Calculated properties

crystal; space group; case; method; remark; result
NiRhAl₄; P4/mmm, tetragonal; -; DFT-LDA; -; D(E) averaged from about 0.4 eV below to about 0.4 eV above EF 0.460 states/eV per atom
CoNi8; I4/mmm; Li substituting for Ni (next to 1 Co and 11 Ni), 1 in 24; r2SCAN meta-GGA; -; "lattice parameter a 7.377 Å; lattice parameter c 3.488 Å; average distance from the dopant site to its 12 nearest neighbors 2.468 Å; change in average atomic volume 0.019 %"
ordered Ta₀.₅Nb₀.₅C; R3̄m, rhombohedral; neutral carbon vacancy (next to 6 Nb), 32-atom simulation cell; DFT (PBEsol); -; D(E) averaged from about 0.4 eV below to about 0.4 eV above EF 0.348 states/eV per atom
LaPdNiSb₂; P4/nmm, tetragonal; neutral nickel vacancy, 30-atom simulation cell; vdW-DF2; -; D(E) averaged from about 0.4 eV below to about 0.4 eV above EF 0.487 states/eV per atom
Ta₂SnO₆; C2/m, monoclinic; (010) face, 7.7 Å thick; DFT (PBEsol); -; E_vac − E_CBM 3.13 eV
orthorhombic gadolinium aluminate; -; nickel-on-aluminum substitution, substituted fraction x = 1/8; DFT (PBEsol); -; "total spin moment ms of the cell 57 Bohr magnetons; maximum site-projected spin moment 6.866 Bohr magnetons"
NpAl₂; Fd3̄m, cubic; neutral nitrogen interstitial, 24-atom simulation cell; DFT (PBEsol); -; greatest distance moved by any host atom 0.484 Å
Pb₂SrCaTe₄; P2/m, monoclinic; -; r2SCAN meta-GGA; -; "mh* (harmonic average over directions) 0.322 m₀; shear modulus (VRH average) 23.49 GPa; E_VRH 58.82 GPa; Poisson's ratio from the Hill-averaged bulk and shear moduli 0.252; speed of sound (longitudinal, polycrystalline) 3.384 km/s; isotropic aggregate VS 1.949 km/s"
ordered La₄As₂.₅P₀.₅; I4̄, tetragonal; potassium-on-lanthanum substitution (9-fold site), substituted fraction x = 1/16; r2SCAN meta-GGA; doubtful; energy of substitution 1.20 eV
ScGa₃Al₃N₇; Cm, monoclinic; -; HSE06 hybrid DFT; -; "lattice parameter a 10.53 Å; cell length b 3.174 Å; lattice parameter c 9.541 Å"
Cu₂CdGeS₃Te; Cm, monoclinic; manganese-on-copper substitution, substituted fraction x = 1/8; r2SCAN+rVV10; doubtful: it includes the strain energy of another functional's geometry; energy of substitution -0.12 eV
YAlSi; -; slab model of the (110) surface, ~7 Å thick, indexed on the ordered crystal's axes, outermost Al replaced by In; r2SCAN meta-GGA; -; E_vac − EF 4.01 eV
Mg₂Pd₂Ga₃; C2/m, monoclinic; (001) face, 18.6 Å thick; r2SCAN meta-GGA; -; "mean nearest-neighbour (NN) spacing 2.569 Å; slab thickness between the outermost nuclei 17.59 Å; minimum nearest-neighbour distance 2.488 Å"
Ti₃Nb₂Al₂; R3̄m, rhombohedral; (0001) face, 13.3 Å thick; SCAN+rVV10; -; specific surface energy 2.77 J/m²
TiCu₂; Cmcm, orthorhombic; (100) face, 7.9 Å thick; r2SCAN meta-GGA; -; D(E) averaged from about 0.4 eV below to about 0.4 eV above EF 1.023 states/eV per atom
LuNbN₂; P6₃/mmc, hexagonal; neutral lutetium vacancy, 32-atom host supercell, chemical potentials taken from the elemental phases; mBEEF; -; energy of formation 4.24 eV
Mn₄RhAu₃Sb₄; P4̄3m, cubic; -; DFT (PBEsol); -; formation energy per atom -0.01 eV per atom
ScBi₂SbTe₆; Pm, monoclinic; isolated sheet, number of layers: 1; PET-OMAD-S+D3(BJ) (machine-learned potential); -; formation energy per atom -0.30 eV per atom
AgBi₂O₃F; P2₁/m, monoclinic; neutral bismuth vacancy (next to 5 O), 28-atom host supercell, chemical potentials taken from the elemental phases; AM05; doubtful: it includes the strain energy of another functional's geometry; energy of formation 5.60 eV
TiPt₄; -; slab model of the (001) surface, approximately 14 Å thick, indexed in the unit cell of the ordered structure; HISS+SOC; -; E_vac − EF 4.76 eV
NbIrCuAl; F4̄3m, cubic; (110) face, 8.7 Å thick; r2SCAN meta-GGA; -; theoretical Eg 0.00 eV
Y₂RhZn₆; P3̄m1, trigonal; (112̄0) face, 5.6 Å thick; SevenNet-0 (machine-learned potential); -; specific surface energy 1.07 J/m²
SrCuNiP2; I-4m2; Zn substituting for Ni, 1 in 5; MACE-MPA-0 (machine-learned potential); -; energy of substitution 0.59 eV
Co2CuAl2; I4/mmm; (110) surface, 4.0 Å film; vdW-DF2; -; net magnetization 0.44 Bohr magnetons per atom
Pt₇Ag₅; C2/m, monoclinic; (001) face, 6.9 Å thick; r2SCAN meta-GGA; -; specific surface energy 1.38 J/m²
MgCd₂SSe₂; Imm2, orthorhombic; antimony-on-selenium substitution, substituted fraction x = 1/10; r2SCAN meta-GGA; doubtful; theoretical largest gap near EF 0.760 eV
Co₃Si; Cmcm, orthorhombic; (001) face, 10.9 Å thick; DFT (PBEsol); doubtful; spin polarisation near the Fermi level -33.77 %
CaAu₂Al; R3̄m, rhombohedral; -; MACE-MPA-0 (machine-learned potential); -; frequency of the lowest Γ-point optical mode (negative values denote imaginary frequencies) 76.11 cm^-1
SrAg2GeSi; I4mm; (100) surface, 4.4 Å film; HSE06 hybrid DFT; -; D(E) averaged from about 0.2 eV below to about 0.2 eV above EF 0.483 states/eV per atom
Co₄NiAl₅; P4/mmm, tetragonal; (110) face, 8.0 Å thick; HISS; -; E_vac − EF 4.67 eV
mullite-type Bi₂Al₄O₉; -; titanium-on-bismuth substitution, substituted fraction x = 1/4; r2SCAN+D3(BJ)-ATM; -; theoretical E_gap (HOMO-LUMO) 0.997 eV
ordered Hf₀.₈Zr₀.₂C; I4/m, tetragonal; (110) face, 10.3 Å thick; PET-OMat-S (machine-learned potential); -; specific surface energy 2.56 J/m²